Computed values

- amorphous In-Ga-Zn oxide (In:Ga:Zn = 1:1:2), O atom (bonded to 2 In and 1 Ga; 2.79 Å from the defect) at interstitial H (charge -1; as H on metal; nearest metals Ga at 1.6 Å, Ga at 2.4 Å, In at 2.4 Å, Zn at 2.5 Å and Zn at 3.2 Å): HSE06 on r2SCAN geometries (remark: such values missed their lab check; a learned potential made the glass; usually not the lowest form at this charge) quadrupole coupling C_Q of ¹⁷O 5.37 MHz
- amorphous InGaZnO_x (In/Ga/Zn molar ratio 4/1/1), O atom (bonded to 2 In and 2 Ga; 2.45 Å from the defect) at an O vacancy holding one H (charge -1; as H on metal; the missing O was bonded to 3 In and 1 Ga; nearest metals In at 1.6 Å, In at 1.7 Å, In at 2.5 Å, In at 3.3 Å and In at 3.4 Å): LAK on r2SCAN geometries (remark: such values missed their lab check; a learned potential made the glass; it may ionize in a larger cell; metals trap two of the electrons, and in HSE06 such forms are almost never as stable as charge +1) quadrupole coupling C_Q of ¹⁷O -2.09 MHz
- InGaZnO4 (amorphous), O atom (neighbours Ga at 1.80 Å (which has 4 O), Ga at 1.92 Å (5 O), In at 2.05 Å (6 O); 3.41 Å from the defect) at an O vacancy (charge +2; the missing O was bonded to 2 Ga and 1 Zn; nearest metals Ga at 2.3 Å, Zn at 2.6 Å, Ga at 3.0 Å, Ga at 3.4 Å and Zn at 3.4 Å): LAK on r2SCAN geometries (remark: such values missed their lab check; a learned potential made the glass) quadrupole coupling C_Q of ¹⁷O 4.12 MHz, field-gradient asymmetry η 0.24
- amorphous oxide of In and Ga in the atomic ratio 3:1, O atom (bonded to 4 In; 3.40 Å from the defect) at an O vacancy (charge 0; the missing O was bonded to 3 In; nearest metals In at 1.8 Å, In at 2.2 Å, In at 2.3 Å, In at 2.8 Å and Ga at 3.8 Å): HSE06 on r2SCAN geometries (remark: such values missed their lab check; a learned potential made the glass) quadrupole coupling C_Q of ¹⁷O 2.15 MHz
- amorphous In-Ga-Zn oxide (In:Ga:Zn = 2:3:1), O atom (bonded to 3 Ga; 3.93 Å from the defect) at interstitial H (charge -1; as a hydroxyl; nearest metals Zn at 2.5 Å, Ga at 2.5 Å, Ga at 2.6 Å, Ga at 2.8 Å and Ga at 3.2 Å): HSE06 on r2SCAN geometries (remark: such values missed their lab check; a learned potential made the glass; metals trap two of the electrons, and in HSE06 such forms are almost never as stable as charge +1) quadrupole coupling C_Q of ¹⁷O 6.36 MHz
- amorphous InGaZnO_x (In/Ga/Zn molar ratio 3/1/2), O atom (bonded to 3 In and 1 Zn at 1.98 to 2.24 Å), non-defective cell, melt-quench realization 2: r2SCAN with semicore states (remark: such values missed their lab check; a learned potential made the glass) quadrupole coupling C_Q of ¹⁷O 2.31 MHz
- amorphous InGaZnO_x (In/Ga/Zn molar ratio 4/2/3), O atom (bonded to 1 In, 1 Ga and 2 Zn; 3.81 Å from the defect) at interstitial H (charge -1; as a hydroxyl; nearest metals Zn at 2.3 Å, Zn at 2.5 Å, Zn at 2.7 Å, In at 2.7 Å and In at 2.8 Å): LAK on r2SCAN geometries (remark: such values missed their lab check; a learned potential made the glass; it may ionize in a larger cell; metals trap two of the electrons, and in HSE06 such forms are almost never as stable as charge +1) quadrupole coupling C_Q of ¹⁷O -1.79 MHz
- amorphous InGaZnO_x (In/Ga/Zn molar ratio 2/1/2), O atom (bonded to 2 In, 1 Ga and 1 Zn; 3.67 Å from the defect) at interstitial H (charge -1; as a hydroxyl; nearest metals Ga at 2.3 Å, In at 2.4 Å, In at 2.6 Å, Zn at 2.7 Å and In at 2.9 Å): r2SCAN (remark: such values missed their lab check; a learned potential made the glass; metals trap two of the electrons, and in HSE06 such forms are almost never as stable as charge +1) quadrupole coupling C_Q of ¹⁷O -1.87 MHz, field-gradient asymmetry η 0.61